At the HSEsol level, Ag3InAl2Se6 (I-42d) shows a calculated minimum vertical band gap of 1.679 eV.
According to PET-OMat-S (machine-learned potential), tetragonal Cu₂AgSb (P4/mmm) has a minimum optical phonon frequency ω_min at the Γ point (imaginary modes negative) of 54.76 cm-1.
At the r²SCAN level, Hf2Zr2TiSe10 (R3m) shows a cell volume per atom of 21.8 Å3/atom.
According to PET-MAD-S 1.6 (machine-learned potential), trigonal Rb₂Zn₂PAs (P3m1) has a minimum optical phonon frequency ω_min at the Γ point (imaginary modes negative) of -27.77 cm-1.
According to HSE, rhombohedral PbTiH₄ (R-3m) has a calculated bandgap energy of 0.00 eV.
At the HSE06+D3 level, Sb4S3Se2Te (P3m1) (+1.5% uniaxial strain along [1-100], other dimensions held) shows a calculated bandgap energy of 0.66 eV.
At the r²SCAN level, hexagonal TiNb₂AlC₂ (P6₃/mmc) shows a heat of formation of -0.80 eV/atom.
At the rSCAN level, Ba2NiF6 (P-3m1) (remark: doubtful: it includes the strain energy of another functional's geometry) shows a heat of formation of -3.59 eV/atom.